Calculations on O-site vacancy in an amorphous InGaZnO₄ model cooled at 270 K/ps (mean over 3 sites with 2 In + 2 Zn around the O site) with HSE06 (remark: a learned potential made the glass; not checked against measurements) yield a lowest single-hop barrier, charge +2, vacancy moving of 0.48 eV.
Calculations on V_O defect in amorphous In-Ga-Zn oxide, In/Ga/Zn = 1/3/2 (mean over 4 sites with 3 Ga around the O site) with HSE06 (remark: a learned potential made the glass; not checked against measurements) yield a lowest single-hop barrier, charge +2, vacancy moving of 0.75 eV.